{"compound": "alpha-Pt₂Si", "system": "Pt-site Zn (Zn_Pt), site fraction 1/16", "method": "AM05", "average DOS within approximately ±0.4 eV of the Fermi level [states/eV per atom]": 0.326}
{"compound": "intermetallic SrAu₃Sn₃", "space_group": "Pmmn", "method": "DFT-r2SCAN", "average DOS within approximately ±0.4 eV of the Fermi level [states/eV per atom]": 0.307}
{"compound": "TiCoAs", "space_group": "Pnma", "system": "Nb substituting for Ti, 1 in 8", "method": "DFT-PBEsol", "average DOS within approximately ±0.4 eV of the Fermi level [states/eV per atom]": 0.614}
{"compound": "hafnium indium nitride Hf₃InN", "space_group": "Cmcm", "system": "neutral Hf vacancy (V_Hf) (14-fold site), 30-atom supercell", "method": "DFT-r2SCAN", "average DOS within approximately ±0.4 eV of the Fermi level [states/eV per atom]": 0.479}
{"compound": "hafnium indium nitride Hf₆InN", "space_group": "R-3", "method": "DFT-r2SCAN", "average DOS within approximately ±0.4 eV of the Fermi level [states/eV per atom]": 0.712}
{"compound": "magnesium copper antimonide MgCuSb", "space_group": "Cmc2₁", "system": "neutral Mg-on-Sb antisite (Mg_Sb), 24-atom supercell", "method": "DFT-PBEsol", "average DOS within approximately ±0.4 eV of the Fermi level [states/eV per atom]": 0.197}
{"compound": "IrAg2Zn5", "space_group": "C2/m", "system": "Pt substituting for Ir, 1 in 4", "method": "DFT-r2SCAN", "average DOS within approximately ±0.4 eV of the Fermi level [states/eV per atom]": 0.275}
{"compound": "tantalum niobium molybdenum silicide TaNb₂Mo₂Si₁₀", "space_group": "Fmmm", "system": "neutral Ta-on-Nb antisite (Ta_Nb), 45-atom supercell", "method": "DFT-r2SCAN", "average DOS within approximately ±0.4 eV of the Fermi level [states/eV per atom]": 0.260}
{"compound": "lanthanum tin telluride La₅SnTe₄", "space_group": "I4/m", "method": "DFT-PBEsol", "average DOS within approximately ±0.4 eV of the Fermi level [states/eV per atom]": 0.568}
{"compound": "TiNi2ZnAl4", "space_group": "I4/mmm", "system": "Sc substituting for Ti, 1 in 4", "method": "DFT-r2SCAN", "average DOS within approximately ±0.4 eV of the Fermi level [states/eV per atom]": 0.417}
{"compound": "tantalum niobium tungsten sulfide TaNb₂WS₈", "space_group": "R3m", "system": "neutral Ta-on-Nb antisite (Ta_Nb) (site 2 of 2), 36-atom supercell", "method": "SCAN+rVV10", "average DOS within approximately ±0.4 eV of the Fermi level [states/eV per atom]": 0.501}
{"compound": "O1 Se2 Sn1 Y1", "space_group": "Cmme", "system": "Y-site Zr (Zr_Y), site fraction 1/6", "method": "r2SCAN+D3(BJ)", "average DOS within approximately ±0.4 eV of the Fermi level [states/eV per atom]": 0.135}
{"compound": "HfZr4MoN6", "space_group": "P3m1", "system": "Pb substituting for Zr (site 1 of 4), 1 in 16", "method": "DFT-r2SCAN", "average DOS within approximately ±0.4 eV of the Fermi level [states/eV per atom]": 0.353}
{"compound": "C14 TaCo2", "space_group": "P63/mmc", "system": "Ga substituting for Co (site 2 of 2), 4.17% Ga", "method": "DFT-r2SCAN", "average DOS within approximately ±0.4 eV of the Fermi level [states/eV per atom]": 1.152, "spin polarization P close to the Fermi level [%]": -15.43, "total magnetic moment per cell [Bohr magnetons]": 39.45, "largest atomic spin magnetic moment [Bohr magnetons]": 1.726}
{"compound": "intermetallic YRh₇", "space_group": "Fm-3m", "system": "Rh-site Pd (Pd_Rh) (next to 12 Rh), site fraction 1/28", "method": "revTPSS", "average DOS within approximately ±0.4 eV of the Fermi level [states/eV per atom]": 1.005}
{"compound": "La4 N2 Sb1", "space_group": "P2₁/m", "method": "DFT-HSE06", "average DOS within approximately ±0.4 eV of the Fermi level [states/eV per atom]": 0.470}
{"compound": "La3TiBi5", "space_group": "P63/mcm", "system": "Sc substituting for La, 1 in 12", "method": "DFT-r2SCAN", "remark": "doubtful", "average DOS within approximately ±0.4 eV of the Fermi level [states/eV per atom]": 0.352}
{"compound": "intermetallic Sc₄Pd₂AgIn", "space_group": "R-3m", "system": "neutral Pd vacancy (V_Pd), 32-atom supercell", "method": "DFT-r2SCAN", "average DOS within approximately ±0.4 eV of the Fermi level [states/eV per atom]": 0.746}
{"compound": "La2NiIn10", "space_group": "I4/mmm", "method": "vdW-DF-cx", "remark": "doubtful", "average DOS within approximately ±0.4 eV of the Fermi level [states/eV per atom]": 0.490}
{"compound": "intermetallic Ba₂AgGa₃", "space_group": "Fmmm", "system": "Ba-site Hf (Hf_Ba) (next to 2 Ag and 10 Ga), site fraction 1/8", "method": "DFT (LDA)", "average DOS within approximately ±0.4 eV of the Fermi level [states/eV per atom]": 0.525}
{"compound": "AgBiSTe", "space_group": "P4/nmm", "system": "Ti substituting for Bi, 1 in 8", "method": "DFT-r2SCAN", "average DOS within approximately ±0.4 eV of the Fermi level [states/eV per atom]": 0.229, "spin polarization P close to the Fermi level [%]": 17.79, "total magnetic moment per cell [Bohr magnetons]": 0.974, "largest atomic spin magnetic moment [Bohr magnetons]": 0.850}
{"compound": "Sr4Cu3Ga", "space_group": "Pmm2", "method": "DFT-PBEsol", "average DOS within approximately ±0.4 eV of the Fermi level [states/eV per atom]": 0.662}
{"compound": "NiAu4Cu2", "space_group": "I4/mmm", "system": "neutral Au-on-Ni antisite, 28-atom cell", "method": "DFT-r2SCAN", "average DOS within approximately ±0.4 eV of the Fermi level [states/eV per atom]": 0.386}
{"compound": "ruthenium zinc antimonide Ru₉Zn₇Sb₈", "space_group": "Fm-3m", "system": "Zn-site In (In_Zn) (8-fold site), site fraction 1/7", "method": "HISS", "average DOS within approximately ±0.4 eV of the Fermi level [states/eV per atom]": 0.243}